When C on Si's site next to Hf on Si's site in alpha-quartz SiO2 in P3221 (charge 0) is calculated with r2SCAN (remark: such values missed their lab check), the O 1s binding energy shift relative to defect-free bulk in the initial-state approximation (single atom 3.1 Å from the defect centre) is -0.30 eV, the Si 2p binding energy shift relative to defect-free bulk in the initial-state approximation (single atom 3.2 Å from the defect centre) is 0.21 eV, the Si 2p binding energy shift relative to defect-free bulk in the initial-state approximation (single atom 3.5 Å from the defect centre) is 0.23 eV, the Si 2p binding energy shift relative to defect-free bulk in the initial-state approximation (single atom 3.7 Å from the defect centre) is -0.26 eV, the Si 2p binding energy shift relative to defect-free bulk in the initial-state approximation (single atom 3.8 Å from the defect centre) is 0.11 eV and the Si 2p binding energy shift relative to defect-free bulk in the initial-state approximation (single atom 4.1 Å from the defect centre) is -0.21 eV.